Calculated properties

compound & theory & result \\
\hline
isolated V atom on a single WSe$_{2}$ layer & r²SCAN+rVV10 & minimum adatom–Se distance at the TS of the lowest-barrier hop 2.55 angstrom; adatom z coordinate at the saddle point of the easiest hop, with the clean surface's topmost atom at z = 0 1.91 angstrom; net Bader charge at the saddle point of the lowest-energy hopping path 0.55 e; absolute value of the Hirshfeld-projected spin moment on the adatom, easiest-hop TS 3.98 Bohr magnetons \\
isolated Zn atom adsorbed on the basal plane of single-layer 1T-PtSe$_{2}$ & r²SCAN+rVV10 & nearest-neighbor Se distance at the lowest-energy site 2.72 angstrom; height above the topmost atom of the clean surface at the most stable adsorption site 1.71 angstrom; net Bader charge at the lowest-energy adsorption site 0.35 e; magnitude of the adatom's Hirshfeld magnetic moment (spin only) at the lowest-energy site 0.00 Bohr magnetons \\